[DFT (r2SCAN)] C2 Nb4 P1 S1 in P-6m2, no. 187: sulfur 3p occupation number per atom = 4.5, centroid of the occupied S 3p PDOS (E_F = 0) = -5.70 eV
[r2SCAN+rVV10 shifted to the HSE06 gap] Cl7 Nb3 Te1 in P-3m1, no. 164: long-wavelength refractive index = 2.58, high-frequency dielectric constant = 6.65, 589 nm refractive index = 2.43, Δn(λ → ∞) = 0.383, optical anisotropy Δn (589 nm) = 0.050, direct absorption onset at α = 1 μm⁻¹ = 1.59 eV
[DFT (r2SCAN)] In4 Pd3 Pt1 in R3, no. 146: unscreened plasma frequency = 4.82 eV, rms electron group velocity at E_F = 7.22 ×10⁵ m/s, interconnect figure of merit ρλ = 16.0 ×10⁻¹⁶ Ω m², plasma frequency along the direction where it is lowest = 4.71 eV, plasma frequency along the direction where it is highest = 5.04 eV, best-axis ρλ = 14.7 ×10⁻¹⁶ Ω m²
[r2SCAN+rVV10] Ag1 At2 Li1 in P3m1, no. 156: average electron effective mass = 0.18 m0
[DFT (r2SCAN)] B2 H10 Li1 N2 Na1 in P-1, no. 2: average net Bader charge per Na atom = 0.88 e, average net Bader charge per Li atom = 0.90 e, average net Bader charge per B atom = 1.95 e, average net Bader charge per N atom = -1.49 e, average net Bader charge per H atom = -0.27 e
[r2SCAN+rVV10] Cs2NiFeS4 in Fddd: hole effective mass along the a axis = 0.36 m0, effective mass of holes in the b direction = 36 m0
[DFT (r2SCAN)] CrB-type SrSi: elastic constant C44 = 27.8 GPa, elastic constant C55 = 49.4 GPa, elastic constant C66 = 31.4 GPa
[hybrid DFT (HSE06)] Mn3F8·12H2O in P-1, no. 2: calculated E_g = 2.80 eV
[DFT (r2SCAN)] Al3 F12 Na1 Rb2 in P21/m, no. 11: valence-band separation E_v1 − E_v2 = 0.00 eV
[r2SCAN+rVV10] Cd2ZrF8·6H2O in C2/c, no. 15: cadmium 4d occupation number per atom = 10, occupied Cd 4d band centre relative to the VBM = -5.13 eV, zirconium 4d occupation number per atom = 1.5, occupied Zr 4d band centre relative to the VBM = -3.51 eV, oxygen 2p occupation number per atom = 5.1, occupied O 2p band centre relative to the VBM = -3.25 eV
[DFT (r2SCAN)] Li1 Pb1 Pd1 in P63/mmc, no. 194: energy width ΔE of the hyperbolic window = 0.00 eV, avg. Im ε_inter for λ from 800 to 2500 nm = 32
[DFT (r2SCAN)] Cu3 O8 P2 in P-3m1, no. 164: ΔE_f = -1.54 eV per atom [expt.: Cu3 O8 P2 (P-1): formation enthalpy -2231.4 kJ/mol (298 K)]
[DFT (r2SCAN)] Ag3 Ba1 Mg9 in C2/m, no. 12: intensity reflection coefficient at 450 nm = 73 %, intensity reflection coefficient at 550 nm = 75 %, intensity reflection coefficient at 633 nm = 75 %, intensity reflection coefficient at 650 nm = 75 %
[r2SCAN+U] K1 O5 Si1 U1 in C2/c, no. 15: silicon 3p occupation number per atom = 0.9, occupied Si 3p band centre relative to the VBM = -4.43 eV, oxygen 2p occupation number per atom = 4.9, occupied O 2p band centre relative to the VBM = -2.90 eV
[r2SCAN+U] F4 Fe1 K2 in I4/mmm, no. 139: elastic constant C11 = 93.9 GPa, elastic constant C12 = 19.7 GPa, elastic constant C13 = 28.9 GPa, elastic constant C33 = 95.2 GPa, elastic constant C44 = 14.5 GPa, elastic constant C66 = 15.0 GPa
[r2SCAN+rVV10] C14H18Br2I2N2 in P-1: shortest C–H bond length = 1.08 Å, shortest C–N bond length = 1.35 Å, shortest N–I bond length = 2.30 Å, shortest I–Br bond length = 2.72 Å